Simulation summary

| crystal | space group | functional | result | measured |
|---|---|---|---|---|
| tetragonal Co39Ni40 intermetallic | I4/m | DFT-r2SCAN | mass per unit volume 9.11 g/cm³; energy relative to competing phases 33 meV atom⁻¹; cohesive energy 4.68 eV atom⁻¹; density of states at the Fermi level 0.68 per eV per atom | - |
| triclinic AsTeS2 | P1 | r²SCAN+rVV10 | mass per unit volume 3.81 g/cm³; energy relative to competing phases 63 meV atom⁻¹; cohesive energy 2.97 eV atom⁻¹ | - |
| orthorhombic potassium barium silicide KBa2Si | Cmcm | r²SCAN+rVV10 | mass per unit volume 2.72 g/cm³; cohesive energy 2.73 eV atom⁻¹; density of states at the Fermi level 0.305 per eV per atom | - |
| monoclinic PtIr3Lu3Ca3Ge2Si4 | Cm | DFT-r2SCAN | mass per unit volume 9.11 g/cm³; energy relative to competing phases 76 meV atom⁻¹; cohesive energy 5.52 eV atom⁻¹; density of states at the Fermi level 0.25 per eV per atom | - |
| Ba2TeSe5 | Pmmn | DFT-r2SCAN | mass per unit volume 5.56 g/cm³; energy relative to competing phases 22 meV atom⁻¹; cohesive energy 3.60 eV atom⁻¹ | - |
| cubic Zr8Rh7Bi8 intermetallic | F-43m | DFT-r2SCAN | mass per unit volume 10.01 g/cm³; energy relative to competing phases 61 meV atom⁻¹; cohesive energy 5.17 eV atom⁻¹; density of states at the Fermi level 0.46 per eV per atom | - |
| tetragonal Re12CsSi10Sb2 | P4/mmm | DFT-r2SCAN | mass per unit volume 11.74 g/cm³; energy relative to competing phases 257 meV atom⁻¹; cohesive energy 5.80 eV atom⁻¹; density of states at the Fermi level 0.61 per eV per atom | - |
| triclinic MgLi2SiTe2Se2 | P1 | r²SCAN+rVV10 | mass per unit volume 3.72 g/cm³; energy relative to competing phases 29 meV atom⁻¹; cohesive energy 3.45 eV atom⁻¹ | - |
| TiAlGe | P4/nmm | DFT-r2SCAN | mass per unit volume 4.91 g/cm³; energy relative to competing phases 49 meV atom⁻¹; cohesive energy 4.50 eV atom⁻¹; density of states at the Fermi level 0.49 per eV per atom | - |
| VO2F | Cc | DFT-r2SCAN | mass per unit volume 3.49 g/cm³; energy relative to competing phases 54 meV atom⁻¹; cohesive energy 5.40 eV atom⁻¹ | - |
| orthorhombic neodymium osmium boride NdOsB4 | Pbam | DFT-r2SCAN | mass per unit volume 9.69 g/cm³; energy relative to competing phases 35 meV atom⁻¹; density of states at the Fermi level 0.13 per eV per atom | - |
| monoclinic lithium calcium boride LiCaB9 | C2/m | DFT-r2SCAN | mass per unit volume 2.22 g/cm³; energy relative to competing phases 18 meV atom⁻¹; cohesive energy 5.76 eV atom⁻¹ | - |
| rhombohedral NbHgMgTlO6 | R3 | DFT-r2SCAN | mass per unit volume 8.38 g/cm³; energy relative to competing phases 75 meV atom⁻¹; cohesive energy 4.61 eV atom⁻¹ | - |
| YPd2Ga | Pnma | DFT-r2SCAN | mass per unit volume 8.46 g/cm³; energy relative to competing phases -16 meV atom⁻¹; cohesive energy 4.71 eV atom⁻¹; density of states at the Fermi level 0.57 per eV per atom | - |
| hexagonal Ti2KCO2 | P63/mmc | DFT-r2SCAN | mass per unit volume 4.30 g/cm³; energy relative to competing phases 47 meV atom⁻¹; cohesive energy 6.03 eV atom⁻¹; density of states at the Fermi level 0.22 per eV per atom | - |
| trigonal lead oxide PbO2 | P-3m1 | DFT-r2SCAN | mass per unit volume 8.73 g/cm³; cohesive energy 3.65 eV atom⁻¹ | PbO2 (P42/mnm): cohesive energy 970.7 kJ/mol (standard enthalpy of atomisation at 298 K); PbO2 (tetragonal, P42/mnm): density 9.37 g/cm³ |
| NaCu4O5 | I4/m | DFT-PBEsol | mass per unit volume 6.24 g/cm³; density of states at the Fermi level 0.56 per eV per atom | - |
| Ag25Bi3O18 | P-3 | DFT-r2SCAN | mass per unit volume 8.21 g/cm³; energy relative to competing phases -7 meV atom⁻¹; cohesive energy 3.17 eV atom⁻¹ | - |
| Sr2HfGeO6 | I4/m | DFT-r2SCAN | mass per unit volume 7.05 g/cm³; energy relative to competing phases 7 meV atom⁻¹; cohesive energy 6.17 eV atom⁻¹ | - |
| RbRa27In24OSe19 | Cm | DFT-r2SCAN | mass per unit volume 6.51 g/cm³; energy relative to competing phases 25 meV atom⁻¹; cohesive energy 3.51 eV atom⁻¹; density of states at the Fermi level 0.11 per eV per atom | - |
| Cu29S4 | P4mm | r²SCAN+rVV10 | mass per unit volume 7.91 g/cm³; energy relative to competing phases 37 meV atom⁻¹; cohesive energy 4.04 eV atom⁻¹; density of states at the Fermi level 0.37 per eV per atom | - |
| orthorhombic cesium osmium oxide CsOsO4 | Pbcn | r²SCAN+rVV10 | mass per unit volume 5.15 g/cm³; cohesive energy 4.85 eV atom⁻¹ | - |
| monoclinic ordered Cs0.25Na0.25Li1.5Si2O5 | C2/m | r²SCAN+rVV10 | mass per unit volume 2.64 g/cm³; energy relative to competing phases 31 meV atom⁻¹; cohesive energy 5.79 eV atom⁻¹ | - |
| SmAg2In | Fm-3m | DFT-r2SCAN | mass per unit volume 9.22 g/cm³; energy relative to competing phases -25 meV atom⁻¹; density of states at the Fermi level 0.32 per eV per atom | - |
| orthorhombic CaNi4Ga intermetallic | Cmmm | DFT-r2SCAN | mass per unit volume 6.87 g/cm³; energy relative to competing phases -14 meV atom⁻¹; cohesive energy 4.21 eV atom⁻¹; density of states at the Fermi level 0.66 per eV per atom | - |
| orthorhombic W6Y3Sr4Ba2N18 | Immm | DFT-r2SCAN | mass per unit volume 7.82 g/cm³; energy relative to competing phases 0 meV atom⁻¹; cohesive energy 5.97 eV atom⁻¹; density of states at the Fermi level 0.11 per eV per atom | - |
| cubic cobalt arsenide Co3As | Fm-3m | DFT-r2SCAN | mass per unit volume 9.09 g/cm³; energy relative to competing phases 171 meV atom⁻¹; cohesive energy 4.19 eV atom⁻¹; density of states at the Fermi level 0.50 per eV per atom | - |
| rhombohedral neodymium yttrium aluminum oxide Nd3YAl4O12 | R-3c | DFT-HSE06 | mass per unit volume 6.54 g/cm³; energy relative to competing phases 16 meV atom⁻¹ | - |
| monoclinic CsGaSe2O8 | C2/m | r²SCAN+rVV10 | mass per unit volume 4.30 g/cm³; energy relative to competing phases -45 meV atom⁻¹; cohesive energy 3.95 eV atom⁻¹ | - |
| monoclinic W2Ti3SbAs9 | C2/m | DFT-r2SCAN | mass per unit volume 8.10 g/cm³; energy relative to competing phases 69 meV atom⁻¹; cohesive energy 4.30 eV atom⁻¹; density of states at the Fermi level 0.25 per eV per atom | - |
| rhombohedral Zn3B2O6 | R3c | DFT-r2SCAN | mass per unit volume 4.53 g/cm³; energy relative to competing phases 36 meV atom⁻¹; cohesive energy 5.14 eV atom⁻¹ | - |
| orthorhombic CsOCN | Ima2 | DFT-r2SCAN | mass per unit volume 3.40 g/cm³; energy relative to competing phases -21 meV atom⁻¹; cohesive energy 5.07 eV atom⁻¹ | - |